First-principles data

formula; space group; case; functional; remark; result; measured
ordered Ti0.5Hf0.5C; #141; -; PET-OMAD-S (machine-learned potential); -; "shear modulus (Hill average) 157.9 GPa; Young's modulus (Hill average) 392.1 GPa; elastic constant C11 527.1 GPa; elastic constant C12 112.1 GPa; elastic constant C13 115.9 GPa; elastic constant C33 536.4 GPa"; -
LaPb3; #221; -; WC+SOC; -; density of states within about 0.4 eV of the Fermi level 0.555 states/eV per atom; -
ordered LiI0.5Cl0.5; #123; -; SevenNet-0 (machine-learned potential); -; volume 23 Å³ per atom; -
HgNa2O2; #139; -4.5% (001) biaxial strain, out-of-plane dimension fixed; PBE+D3(BJ); -; mean electron mass 0.58 electron masses; -
ordered Sc0.25Ga0.5Al0.25N; #65; -; DFT (LDA); -; lowest optical phonon at the zone centre (negative if imaginary) 144.6 cm⁻¹; -
La2SSe2; #164; -; vdW-DF-cx; doubtful: it relaxed to a cell whose proportions differ from the given one's by over 8%; volume 28 Å³ per atom; -
CRuTaW; #187; -; DFT-PBEsol; -; bulk modulus 304 GPa; -
rock-salt SrSe; Fm-3m; at 2 GPa; DFT-PBEsol; -; "lattice constant a 6.121 Å; density 4.825 g/cm³; mean distance to the nearest neighbour 3.061 Å; shortest distance from Se to its first shell of neighbours 3.061 Å; longest distance from Se to its first shell of neighbours 3.061 Å; change in volume -3.959 %"; "SrSe (Fm-3m) at ambient pressure: density = 4.54 g/cm³; SrSe (rock salt, Fm-3m) at ambient pressure: a = 6.246 Å"
C2HfNZr2; #156; -; DFT-PBEsol; -; energy of formation -1.3 eV per atom; -
ZrAl3 (zirconium trialuminide); #221; cell parameters taken from ZrIr3; DFT-PBEsol; doubtful; electron-phonon coupling constant λ 0.291; -
Br3ClH4Sr4; #107; -; DFT-PBEsol; -; computed band gap 3.6 eV; -
AlInO3; #160; (0001) in-plane biaxial strain of -1.2%; DFT-PBE; -; "energy relative to the unstrained cell 3.860 meV/atom; mean in-plane stress, positive in tension -4.189 GPa"; -